First-principles data

We ran transition-state theory on rev-vdW-DF2//r2SCAN+rVV10 (no better than guessing on published processes) on the initial uptake of HfCl4 after the inhibitor 3-hexyne (100 Pa; a layer with a one-molecule gap in each cell wherever it stays) on bare Cu(111) as against amorphous Ta₂O₅ with 4.7 × 10¹⁴ OH/cm² (precursor at 10 Pa) (remark: this method missed its lab check on sticking probabilities; first steps on ideal surfaces, not a film's selectivity; one patch of a glass that a learned potential made; the limits are for a further step that takes 1 s or no time; the slab has a lower form; this approach missed its lab check on selectivity; uptake on Ta2O5 may be too high) and found that its lower limit of log10 of the uptake-rate ratio Cu(111)/Ta₂O₅ at 150 °C is -8.8, its lower limit of log10 of the uptake-rate ratio Cu(111)/Ta₂O₅ at 350 °C is -11.1, its upper limit of log10 of the uptake rate on Cu(111) over that on Ta₂O₅ at 150 °C is 0.0 and its upper limit of log10 of the uptake rate on Cu(111) over that on Ta₂O₅ at 350 °C is -0.1.